Compound	Space group	System	Theory	Remark	Result	lab value
UNi2Sn	Fm-3m	-	r2SCAN meta-GGA	-	maximum local moment m_max 1.92 μB; saturation magnetisation μ_0M_s 0.00 T; absolute value of the spin polarization at EF 0.00 %; E(lowest non-FM order) − E(FM) -44 meV per magnetic atom	-
(100) zircon lutetium vanadate surface	-	-	band alignment (HSE06, as a correction to r2SCAN)	-	conduction-band discontinuity ΔEC relative to cubic SiC at the HSE06 level 0.10 eV; valence-band discontinuity ΔEv seen by holes from cubic SiC (HSE06 hybrid functional) 2.26 eV; minimum band offset relative to cubic SiC at the most stable surface (HSE06) 0.10 eV	-
HfTaN2	Pbcm, No. 57	S interstitial	r2SCAN meta-GGA	with one N atom pushed out of its site	lattice volume expansion due to a single sulfur interstitial 23.0 Å³	-
CuGaSiSe4	I-4, No. 82	-	HSE06 hybrid DFT	-	minimum site-exchange energy of two unlike atoms 0.52 eV	-
Y3C	Immm, No. 71	-	r2SCAN meta-GGA	-	surface energy γ of the lowest-energy face in its most stable termination 0.86 J m-2; Φ (lowest-energy face, lowest-energy termination) 2.93 eV	-
CuInGeSe4	I-4, No. 82	-	HSE06 hybrid DFT	-	theoretical minimum direct band gap 1.73 eV; theoretical band gap with SOC 1.63 eV	CuInGeSe4 (tetragonal): band gap = 1.26 eV
ZrSn(BO3)2	R-3, No. 148	-	HSE06 hybrid DFT	-	theoretical minimum direct band gap 4.65 eV	-
Cu2InBS4	I-4, No. 82	-	r2SCAN meta-GGA	-	electronic contribution to the dielectric constant from r2SCAN 7.71	-
NdCuAg	C2/m, No. 12	neutral Cu-site vacancy	r2SCAN meta-GGA	4f moments left out	vacancy-induced Δμ_tot 0.00 μB	-
Ba3Ag2S4	C2/c, No. 15	-	r2SCAN meta-GGA	-	theoretical electronic band gap 2.39 eV	-
Sc4In2O9	P-3c1, No. 165	-	r2SCAN meta-GGA	-	energy of the self-trapped hole level above the valence band maximum 1.37 eV; hole self-trapping energy 0.41 eV; energy level above the VBM of a hole self-trapped on O 1.37 eV	-
Zn(C4H6N2)(HPO3)	P21/c, No. 14	-	r2SCAN+rVV10	-	density 2.00 g/cc; energy relative to competing phases 180 meV/atom; cohesion energy 4.55 eV atom⁻¹	-
Heusler MgPd2Sb	-	face: (1 1 1), rich: Sb	r2SCAN+rVV10	-	surface energy of the most stable (111) termination in the Sb-rich limit 0.70 J m-2; Φ_(111) for the lowest-energy termination at the Sb-rich limit 4.96 eV	-
NiSn15Te16	R3m	-	r2SCAN+rVV10	-	shear elastic modulus 21 GPa; Young's modulus 53 GPa	-
Mg4HgS5	R3m	neutral Mg vacancy, Mg-rich	r2SCAN meta-GGA	-	formation energy E_f 5.35 eV	-
KSnAs	P63mc	-	r2SCAN+rVV10	-	net spin moment 0.00 μ_B/atom	-